r2SCAN run on SrHgPb in P63mc finished: modulus of elasticity in shear = 23 GPa, E = 57 GPa
r2SCAN run on SrLaNi4P4 in P4/mmm, nonmagnetic calculation finished: modulus of elasticity in shear = 46 GPa, E = 118 GPa
PBE run on Rh2Cu in P-3m1 finished: modulus of elasticity in shear = 101 GPa, E = 262 GPa
r2SCAN run on Ag2AuIn4Pb2 in I4/mmm finished: modulus of elasticity in shear = 12 GPa, E = 34 GPa
r2SCAN run on WOsB3 in P63mc finished: modulus of elasticity in shear = 241.8 GPa, E = 584 GPa
PBE run on Ni9Ga in P4/m, nonmagnetic calculation finished: modulus of elasticity in shear = 76 GPa, E = 202 GPa
r2SCAN run on TlReCl6 in F-43m finished: modulus of elasticity in shear = 4 GPa, E = 10 GPa
r2SCAN run on WOsAl2Si2 in P4/mmm finished: modulus of elasticity in shear = 163.4 GPa, E = 392 GPa
r2SCAN run on Th6InAl in Fm-3m finished: modulus of elasticity in shear = 38.9 GPa, E = 97 GPa
PBE run on Pd2Ga in P-62m finished: modulus of elasticity in shear = 31 GPa, E = 86 GPa
r2SCAN run on Ba3Lu4O9 in R32 finished: modulus of elasticity in shear = 58 GPa, E = 150 GPa
r2SCAN run on Al2ReO6 in P-31m finished: modulus of elasticity in shear = 171 GPa, E = 424 GPa
r2SCAN+rVV10 run on CsRbBe2V2O8 in P-3m1 finished: modulus of elasticity in shear = 23 GPa, E = 61 GPa
r2SCAN run on ScMgIn in P3m1 finished: modulus of elasticity in shear = 27 GPa, E = 71 GPa
PBE run on pyrite-type SnO2 in Pa-3 finished: modulus of elasticity in shear = 99 GPa, E = 253 GPa; vs observed: SnO2 (P42/mnm): Young's modulus 263 GPa (298 K); SnO2 (cassiterite (rutile structure), P42/mnm): shear modulus 101.8 GPa (298 K, isotropic average)
r2SCAN run on Cr4FeBe7 in P-3m1 finished: modulus of elasticity in shear = 136.2 GPa, E = 291 GPa
r2SCAN run on Ti4NbGaTe2 in C2/m finished: modulus of elasticity in shear = 61 GPa, E = 159 GPa
r2SCAN run on TaNiB in P-62m finished: modulus of elasticity in shear = 148.5 GPa, E = 380 GPa
r2SCAN+rVV10 run on MgAl2Ge2N4 in P-3m1 finished: modulus of elasticity in shear = 56.2 GPa, E = 134 GPa
r2SCAN+rVV10 run on PbMgGe2O6 in C2/m finished: modulus of elasticity in shear = 61 GPa, E = 155 GPa
r2SCAN run on beta′-MgAg finished: modulus of elasticity in shear = 32 GPa, E = 84 GPa
r2SCAN+rVV10 run on Na3P in Fm-3m finished: modulus of elasticity in shear = 18 GPa, E = 45 GPa
r2SCAN run on EuIrAs in I41md finished: modulus of elasticity in shear = 35 GPa, E = 96 GPa
r2SCAN run on RbNaMoO4 in P3 finished: modulus of elasticity in shear = 14.9 GPa, E = 38 GPa